{"compound": "amorphous InGaZnO4 quenched at 3 K/ps", "system": "O atom (bonded to 2 Ga and 2 Zn; 3.20 Å from the defect) at interstitial H (charge -1; as H on metal; nearest metals Zn at 1.7 Å, In at 2.0 Å, Ga at 2.4 Å, Zn at 3.0 Å and Ga at 3.1 Å)", "method": "LAK on r2SCAN geometries", "remark": "such values missed their lab check; a learned potential made the glass; usually not the lowest form at this charge", "¹⁷O quadrupolar coupling constant C_Q [MHz]": -2.17}